Simulation summary

Formula, Symmetry, System, Theory, Remark, Surface energy [J/m2]
(11-20)-oriented Hf4AuZnN2 surface, "P-6m2, #187", slab thickness = 8.0 Å, PBEsol, -, 2.0
(101)-oriented MnAl surface, "P4/mmm, #123", slab thickness = 12.8 Å, PBEsol, -, 2.0
(010)-oriented Sr3In4Ge2 surface, "C2/m, #12", slab thickness = 4.6 Å, PET-OMAD-S (machine-learned potential), -, 0.7
(11-20)-oriented ScPdGa surface, "P-6m2, #187", slab thickness = 8.7 Å, r²SCAN, -, 1.6
(100)-oriented Th2Pd2In surface, "P4/mbm, #127", slab thickness = 11.7 Å, r2SCAN+D3(BJ)-ATM+SOC, doubtful: it includes the strain energy of another functional's geometry, 1.8
(110)-oriented La4As2TeS surface, "Imma, #74", slab thickness = 12.2 Å, HISS, doubtful: it includes the strain energy of another functional's geometry, 0.5
(001)-oriented NbW surface, "P4/nmm, #129", slab thickness = 6.5 Å, PBEsol, -, 3.3
(100)-oriented Na2CdSiSe4 surface, "I-4, #82", slab thickness = 6.7 Å, PET-MAD-S 1.6 (machine-learned potential), -, 0.3